Calculated properties

| compound | symmetry | system | theory | result |
|---|---|---|---|---|
| tetragonal Ti2Pd3AlCl2 | I-4m2 | - | r²SCAN+rVV10 | density of states N(E) averaged over approximately EF ± 0.2 eV 0.509 states/eV per atom |
| orthorhombic HfWO4 | Cmmm | -0.5% equibiaxial strain in (001) | r2SCAN | density of states N(E) averaged over approximately EF ± 0.2 eV 0.734 states/eV per atom; strain-induced change in total energy 0.611 meV/atom; average in-plane stress (tensile positive) -1.510 GPa |